DFT results

W dopant on the Ge lattice site at the Shockley partial with 90° between its line and Burgers vector in cubic Ge [Fd-3m] (Burgers vector 1/6⟨112⟩, line along ⟨110⟩, glide plane (111), core structure: glide set, with the double-period reconstruction, one defect per 16.1 Å of line) was studied in DFT-r2SCAN, where its shortest interatomic distance from W in the bulk crystal (charge state 0) equals 2.48 Å, its q_Löwdin(W), bulk, defect charge 0 equals 0.54 e, its Hirshfeld magnetic moment of W in the bulk in charge state 0 equals 1.58 μ_B and its relaxation volume in the bulk, charge state 0 equals 4.4 Å3.
interstitially incorporated W in amorphous LaAlO<sub>3</sub> (q = +2, average of the lowest-energy sites of the cells) was studied in DFT-r2SCAN (remark: this method missed its lab check; a learned potential made the glass), where its distance between W and the closest atom equals 1.92 Å.
an extra tungsten atom in a bond-switched, ordinary-density glassy SiO<sub>2</sub> model (q = 0, average of the lowest-energy sites of the cells) was studied in DFT-r2SCAN (remark: this method missed its lab check; the glass is a bond-switching model), where its distance between W and the closest atom equals 1.80 Å.
W on C's site at the Lomer edge dislocation in C [Fd-3m] (Burgers vector 1/2⟨110⟩, line along ⟨110⟩, glide plane (001), core structure: 5/7 ring, one defect per 10.1 Å of line) was studied in DFT-r2SCAN (remark: the crystal between the cell's cores is strongly sheared), where its shortest interatomic distance from W in the bulk crystal (charge state 0) equals 1.86 Å, its q_Löwdin(W), bulk, defect charge 0 equals 0.85 e, its Hirshfeld magnetic moment of W in the bulk in charge state 0 equals 1.30 μ_B and its relaxation volume in the bulk, charge state 0 equals 15.5 Å3.